Calculated properties

When loss of one Cl atom from adsorbed MoOCl₄ to the surface, forming MoOCl₃* and Cl*, on Si-terminated Mo₅Si₃(110) is calculated with harmonic transition-state theory on RPBE//rev-vdW-DF2 (remark: a bond is so stretched that an adsorbate may be little more than its pieces; it probably has a faster way to split), the log10 of the reverse rate coefficient in s⁻¹ per surface site at 300 °C, for unit coverages of the reacting species is 1.3.

When the reaction of Al(N(CH₃)₂)2* with RuCl₄* to form Al(N(CH₃)₂)2Cl* and RuCl₃* on Al-terminated RuAl(100) is calculated with harmonic transition-state theory on optB88-vdW//rev-vdW-DF2 (remark: the same calculation in rev-vdW-DF2 missed its lab check on barriers; a bond is so stretched that an adsorbate may be little more than its pieces; close to its periodic image, so may depend on the cell's size), the log10 of the reverse rate coefficient in s⁻¹ per surface site at 300 °C, for unit coverages of the reacting species is 4.6.

We ran harmonic transition-state theory on RPBE//rev-vdW-DF2 on the reaction CuH* + H* → Cu* + H2* on Al-terminated θ-CuAl2(001) (remark: the surface itself rearranges; the saddle is only one stage's, and another may be higher; DFT didn't follow the whole path) and found that its log10 of the reverse rate coefficient in s⁻¹ per surface site at 300 °C, for unit coverages of the reacting species is 7.7.

When I2* dissociation to 2 I* on W(110) is calculated with harmonic transition-state theory on optB88-vdW//rev-vdW-DF2 (remark: the same calculation in rev-vdW-DF2 missed its lab check on barriers; no saddle, as the path falls straight to the products; a reactant or product has no intact minimum), the log10 of the reverse rate coefficient in s⁻¹ per surface site at 300 °C, for unit coverages of the reacting species is 7.4.

When the reaction TiCl4* + Al* → TiCl3* + AlCl* on Al-terminated γ-TiAl(110) is calculated with harmonic transition-state theory on RPBE//rev-vdW-DF2 (remark: may include the slab's own magnetism; the saddle is only one stage's, and another may be higher; DFT didn't follow the whole path), the log10 of the reverse rate coefficient in s⁻¹ per surface site at 300 °C, for unit coverages of the reacting species is 3.3.

When the reaction SiH3CH3* → SiH2CH3* + H* on Cu(111) is calculated with harmonic transition-state theory on RPBE//rev-vdW-DF2, the log10 of the reverse rate coefficient in s⁻¹ per surface site at 300 °C, for unit coverages of the reacting species is 9.3 and the reactive sticking coefficient at 300 °C (log10) is -6.6.

When the surface reaction between Zn(C₂H₅)₂* and MoOF₄* giving Zn(C₂H₅)₂F* and MoOF₃* on molybdenum (110) is calculated with harmonic transition-state theory on optB88-vdW//rev-vdW-DF2 (remark: the same calculation in rev-vdW-DF2 missed its lab check on barriers; a bond is so stretched that an adsorbate may be little more than its pieces; the barrier may be too low, as DFT didn't follow the whole path), the log10 of the reverse rate coefficient in s⁻¹ per surface site at 300 °C, for unit coverages of the reacting species is 6.5.

We ran harmonic transition-state theory on RPBE//rev-vdW-DF2 on CH₂CHCH₂* dissociation to CH₂CHCH* and H* on the Co/Si-terminated CoSi(100) surface with 13.7 preadsorbed Si atoms per nm² (A = 1.17 nm²) (remark: the surface itself rearranges; the barrier may be far too high, as the path may not begin at the reactant's lowest pose) and found that its log10 of the reverse rate coefficient in s⁻¹ per surface site at 300 °C, for unit coverages of the reacting species is -2.8.

We ran harmonic transition-state theory on rev-vdW-DF2 on AlHCl* → AlCl* + H* on Al/Ir-terminated IrAl(110) (remark: this method missed its lab check on barriers) and found that its log10 of the reverse rate coefficient in s⁻¹ per surface site at 300 °C, for unit coverages of the reacting species is 11.0.

We ran harmonic transition-state theory on r2SCAN+rVV10//rev-vdW-DF2 on Ti(CH₃CH(CH₂)CH₃)Cl₃* dissociation to TiCl₃* and CH₃CH(CH₂)CH₃* on Al-terminated Al₃Ti(110) (remark: the same calculation in rev-vdW-DF2 missed its lab check on barriers; may include the slab's own magnetism) and found that its log10 of the reverse rate coefficient in s⁻¹ per surface site at 300 °C, for unit coverages of the reacting species is 10.3.

We ran harmonic transition-state theory on RPBE//rev-vdW-DF2 on Mo(NH)(PF₃)* dissociation to Mo(NH)* + PF₃* on β-Mo₂N(001) (Mo/N termination) (remark: the program warned about an electronic state; an earlier saddle may be higher; no saddle was found on the path; further bonds break past the saddle) and found that its log10 of the reverse rate coefficient in s⁻¹ per surface site at 300 °C, for unit coverages of the reacting species is 9.4.

We ran harmonic transition-state theory on optB88-vdW//rev-vdW-DF2 on the reaction Al(acac)(CH3)2* → Al(CH3)2* + acac* on Rh(111) (acac: acetylacetonate) (remark: the same calculation in rev-vdW-DF2 missed its lab check on barriers) and found that its log10 of the reverse rate coefficient in s⁻¹ per surface site at 300 °C, for unit coverages of the reacting species is 11.2 and its reactive sticking coefficient at 300 °C (log10) is 0.0.

We ran harmonic transition-state theory on rev-vdW-DF2 on SiHOH* → SiOH* + H* on Ru(0001) (remark: this method missed its lab check on barriers; no saddle was found on the path) and found that its log10 of the reverse rate coefficient in s⁻¹ per surface site at 300 °C, for unit coverages of the reacting species is 11.2.

When SiH₃Cl* → SiH₃* + Cl* on the Si-terminated C54-TiSi₂(111) surface is calculated with harmonic transition-state theory on RPBE//rev-vdW-DF2, the log10 of the reverse rate coefficient in s⁻¹ per surface site at 300 °C, for unit coverages of the reacting species is 7.2 and the reactive sticking coefficient at 300 °C (log10) is -9.5.

We ran harmonic transition-state theory on r2SCAN+rVV10//rev-vdW-DF2 on the fragmentation of surface-bound SiI₃N(C(CH₃)(NCH(CH₃)₂))(CH(CH₃)₂) into the adsorbates N,N'-diisopropylacetamidinate and SiI₃ on the nickel/silicon-terminated (111) face of NiSi (iPr-amd: N,N'-diisopropylacetamidinate) (remark: the same calculation in rev-vdW-DF2 missed its lab check on barriers; only an estimate, as no saddle converged) and found that its log10 of the reverse rate coefficient in s⁻¹ per surface site at 300 °C, for unit coverages of the reacting species is -11.6 and its reactive sticking coefficient at 300 °C (log10) is -0.5.

When CH₃NH₂_ad → CH₂NH₂_ad + H_ad on the (010) facet of ScSi terminated by both Sc and Si (axis lengths c < a < b) is calculated with harmonic transition-state theory on rev-vdW-DF2 (remark: this method missed its lab check on barriers), the log10 of the reverse rate coefficient in s⁻¹ per surface site at 300 °C, for unit coverages of the reacting species is 3.1 and the reactive sticking coefficient at 300 °C (log10) is -3.2.

We ran harmonic transition-state theory on optB88-vdW//rev-vdW-DF2 on the decomposition of surface-bound CH₂OH to surface-bound CH₂ and OH on silicon-terminated TaSi₂(101̄2) (remark: the same calculation in rev-vdW-DF2 missed its lab check on barriers; the surface itself rearranges) and found that its log10 of the reverse rate coefficient in s⁻¹ per surface site at 300 °C, for unit coverages of the reacting species is -4.4.

We ran harmonic transition-state theory on r2SCAN+rVV10//rev-vdW-DF2 on the reaction Co(tmeda)Cl* → CoCl* + tmeda* on Al/Co-terminated CoAl(110) (tmeda: tetramethylethylenediamine) (remark: the same calculation in rev-vdW-DF2 missed its lab check on barriers; the energy of spin polarization is rev-vdW-DF2's; the program warned about an electronic state; may be too high, as its change with spin is borrowed; only an estimate, as no saddle converged; the slab's lower magnetic state isn't used) and found that its log10 of the reverse rate coefficient in s⁻¹ per surface site at 300 °C, for unit coverages of the reacting species is 10.1.

We ran harmonic transition-state theory on rev-vdW-DF2 on RhCl₂* dissociation to RhCl* + Cl* on Si-terminated RhSi(011), a MnP-type structure indexed with b < a < c (remark: this method missed its lab check on barriers; no saddle was found on the path) and found that its log10 of the reverse rate coefficient in s⁻¹ per surface site at 300 °C, for unit coverages of the reacting species is 9.2.

We ran harmonic transition-state theory on RPBE//rev-vdW-DF2 on the reaction NH* + O* → OH* + N* on Si-terminated tetragonal MoSi₂(112) (remark: the surface itself rearranges) and found that its log10 of the reverse rate coefficient in s⁻¹ per surface site at 300 °C, for unit coverages of the reacting species is 6.5.

We ran harmonic transition-state theory on optB88-vdW//rev-vdW-DF2 on the decomposition of surface-bound Ta(C₂H₄)Cl₄ to surface-bound TaCl₄ and C₂H₄ on aluminum-terminated Al₃Ta(110) (remark: the same calculation in rev-vdW-DF2 missed its lab check on barriers; the program warned about an electronic state) and found that its log10 of the reverse rate coefficient in s⁻¹ per surface site at 300 °C, for unit coverages of the reacting species is 2.5.

We ran harmonic transition-state theory on r2SCAN+rVV10//rev-vdW-DF2 on CH₃C(CH)OH* → CH₃C(C)OH* + H* on Ir(111) (remark: the same calculation in rev-vdW-DF2 missed its lab check on barriers) and found that its log10 of the reverse rate coefficient in s⁻¹ per surface site at 300 °C, for unit coverages of the reacting species is 6.1.

We ran harmonic transition-state theory on r2SCAN+rVV10//rev-vdW-DF2 on Hf(NH₂)I₂* → Hf(NH₂)I* + I* on Hf/N-terminated HfN(100) (remark: the same calculation in rev-vdW-DF2 missed its lab check on barriers; the program warned about an electronic state) and found that its log10 of the reverse rate coefficient in s⁻¹ per surface site at 300 °C, for unit coverages of the reacting species is 10.5.

We ran harmonic transition-state theory on RPBE//rev-vdW-DF2 on SiH₂Cl₂(a) → SiHCl₂(a) + H(a) on the Si-terminated (112) face of the tetragonal polymorph of WSi₂ and found that its log10 of the reverse rate coefficient in s⁻¹ per surface site at 300 °C, for unit coverages of the reacting species is -0.2 and its reactive sticking coefficient at 300 °C (log10) is -7.8.